| Compound | Case | Theory | Remark | Magnitude of the electrostatic potential step across it [V] | Thickness between its outer atomic planes [Å] |
|---|---|---|---|---|---|
| an SnS-type monolayer of SnGeSeTe (Ge and Se above, Sn and Te below) | lowest form kept from a search in a 2×2 cell, on the polar form's lattice, space group Cmm2 | r2SCAN+rVV10 | not checked against measurements; only roughly relaxed, and may have returned to the polar or another known form | 0.31 | 2.73 |